Simulation summary

Within optB88-vdW, atomic F adsorbed on bare C54-TiSi2(001) (0.64 adsorbates per nm²) (remark: not checked against measurements; the thin slab distorts; the surface is metastable, as it has a lower form) is found to have an adsorption energy (negative if bound) of -5.81 eV and an adsorption energy (against half a free F2 molecule) of -4.70 eV.